First-principles data

At the r2SCAN+rVV10 level, Ba3MnSe5 (space group P63/m) shows a formation energy of -1.75 eV per atom.
At the DFT (r2SCAN) level, Li2BeSiO4 (lithium beryllium silicate) (space group I-42m) shows a formation energy of -2.75 eV per atom.
According to DFT-PBE, CdTe (cadmium telluride) (space group P4/nbm) has a formation energy of -0.31 eV per atom. When CdTe (F-43m) is measured, the formation enthalpy is -92.5 kJ/mol (single crystal, 298 K).
At the DFT-PBE level, GeIrLaPtSn (space group P4/nmm) shows a formation energy of -0.86 eV per atom.
According to DFT (r2SCAN), Cs2F5Tl (space group C2/m) has a formation energy of -2.56 eV per atom.
At the r2SCAN+rVV10 level, FMnO (space group Cmmm) shows a formation energy of -2.48 eV per atom.
According to r2SCAN+U, LiAgCrF6 (space group C2) has a formation energy of -2.52 eV per atom.
According to r2SCAN+rVV10, AuSnY (space group P63mc) has a formation energy of -0.93 eV per atom.
According to DFT (r2SCAN), Co2ZrGe (space group Fm-3m) has a formation energy of -0.42 eV per atom.
At the DFT (r2SCAN) level, BaLi2P2 (space group I4/mmm) shows a formation energy of -0.99 eV per atom.
According to r2SCAN+U+rVV10, Cl12Fe3Rb4 (space group R-3m) has a formation energy of -1.66 eV per atom.
At the DFT (r2SCAN) level, Nb2O6RbSr (space group P4/mmm) shows a formation energy of -2.94 eV per atom.